Q: What does HSE give for UCo in I213 (remark: doubtful: it includes the strain energy of another functional's geometry)?
A: The E_form is 0.0 eV/atom.

Task: estimate the optB88-vdW result for Zr3Au2Zn4 in C2/m (remark: doubtful: it includes the strain energy of another functional's geometry).
Answer: E_form -0.4 eV/atom

Task: estimate the r²SCAN result for HfRhAs in P-62m.
Answer: E_form -1.0 eV/atom

Task: estimate the GGA-PBEsol result for TiRuCoGe in F-43m.
Answer: E_form -0.6 eV/atom

Task: estimate the GGA-PBEsol result for NbMoSi in Pnma.
Answer: E_form -0.5 eV/atom

Q: What does PET-OMAD-S (machine-learned potential) give for Ba5RhAu2 in Pbam?
A: The E_form is -0.4 eV/atom.

Q: What does GGA-PBEsol give for La3Co2Ge4 in C2/m?
A: The E_form is -0.7 eV/atom.

Task: estimate the OFR2 result for LaYLu2O6 in Pmn21 (remark: doubtful: it includes the strain energy of another functional's geometry).
Answer: E_form -3.6 eV/atom

Task: estimate the GGA-PBEsol result for La4YIn5 in P4/mmm.
Answer: E_form -0.5 eV/atom

Q: What does GGA-PBEsol give for SnSi8C in Cm?
A: The E_form is 0.2 eV/atom.

Task: estimate the PET-OMat-S (machine-learned potential) result for IrBiP in P21/c.
Answer: E_form -0.4 eV/atom

Task: estimate the r²SCAN result for La8IrRuZn6 in Cmmm.
Answer: E_form -0.4 eV/atom

Task: estimate the rev-vdW-DF2 result for TaW2B4 in Immm (remark: doubtful: it includes the strain energy of another functional's geometry).
Answer: E_form -0.5 eV/atom

Q: What does optB88-vdW give for BaAlP2O8 in P-3m1 (remark: doubtful: it includes the strain energy of another functional's geometry)?
A: The E_form is -2.8 eV/atom.

Task: estimate the r²SCAN result for Pb4CdSTe4 in R-3m.
Answer: E_form -0.5 eV/atom

Q: What does HSE give for Cs3IrF6 in C2/m?
A: The E_form is -2.4 eV/atom.

Q: What does r2SCAN+SOC give for Pd4Cu3In2 in C2/m (remark: doubtful: it includes the strain energy of another functional's geometry)?
A: The E_form is -0.3 eV/atom.

Q: What does r2SCAN+rVV10 give for Al2SbBi in I-42d?
A: The E_form is -0.1 eV/atom.

Experiment gives MgGa (I41/a) a formation enthalpy of -26 kJ/mol, or -0.13474 eV/atom (referred to solid Mg and solid Ga).
Task: estimate the rev-vdW-DF2 result for MgGa in P-6m2 (remark: doubtful: it includes the strain energy of another functional's geometry).
Answer: E_form 0.0 eV/atom

Q: What does PET-OMat-S (machine-learned potential) give for HfTiTe2 in P-62m?
A: The E_form is -0.6 eV/atom.

Task: estimate the r2SCAN+rVV10 result for ThCr2Si2-type RbCo2Se2.
Answer: E_form -0.6 eV/atom

Task: estimate the HSE result for BeTlBr3 in C2/m.
Answer: E_form -1.1 eV/atom

Q: What does DFT-LDA give for Cs2MgBr2Cl2 in I4/mmm?
A: The E_form is -2.1 eV/atom.

Task: estimate the HSE result for CoNiSi in Pnma (remark: doubtful: it includes the strain energy of another functional's geometry).
Answer: E_form -0.3 eV/atom